{"formula": "an O vacancy near the interface of amorphous Al2O3 on bixbyite In2O3(001)", "case": "7.3 Å into the bixbyite In2O3 from interface 1, at a site bonded to 4 In", "xc": "r2SCAN", "remark": "one site in one model; shallow levels aren't counted", "energetically favoured charge state throughout the energy gap of In2O3 in the bixbyite structure [e]": 2}